First-principles data

gaseous Rh(NH2NH)Cl2 by ωB97M-V//ωB97X-D3(BJ) => ground-state spin multiplicity 1
gaseous Ga(CF3)2⁺, cation of: bis(trifluoromethyl)gallium by ωB97M-V//ωB97X-D3(BJ) => ground-state spin multiplicity 1
gaseous RuCpCl(CO)⁺, cation of: carbonylchloro(cyclopentadienyl)ruthenium by ωB97M-V//ωB97X-D3(BJ) => ground-state spin multiplicity 2
gaseous RuCp(allyl)(CO)⁻, rearranged, anion of: (allyl)(carbonyl)(cyclopentadienyl)ruthenium by ωB97M-V//ωB97X-D3(BJ) (remark: the ion is at best metastable) => ground-state spin multiplicity 2